Substitutional indium on the vanadium site (In_V) in C1 V2 (space group P-3m1) (1 of 18 replaced) was studied in r2SCAN+SOC, where its density of electronic states g(E) within roughly 0.4 eV on either side of the Fermi level equals 0.534 states/eV per atom.